| crystal | space group | case | functional | highest power factor over relaxation time (300 K) [×10¹⁰ W/(m K² s)] | highest power factor over relaxation time (600 K) [×10¹⁰ W/(m K² s)] | highest power factor over relaxation time (900 K) [×10¹⁰ W/(m K² s)] |
|---|---|---|---|---|---|---|
| CeHf7O16 | P-1 | holes | HSE06 | 11 | 12 | 12 |
| half-Heusler YPdBi | F-43m | electrons | HSE06 + spin-orbit coupling | 23 | 56 | 93 |
| Cs2SiP2 | Ibam, #72 | holes in the valence band | HSE06 + spin-orbit coupling | 4.8 | 14 | 21 |
| T-YTaO4 | - | n-type conduction | r2SCAN + spin-orbit coupling | 19 | 33 | 38 |